First-principles data

r2SCAN gives weberite-type La3TaO7 (remark: without LO-TO splitting) a highest phonon wavenumber at q = 0 (without LO–TO splitting) of 843 cm^-1.
r2SCAN predicts that trigonal BaPdAsO6 [P312] (remark: without LO-TO splitting) has a highest phonon wavenumber at q = 0 (without LO–TO splitting) of 683 cm^-1.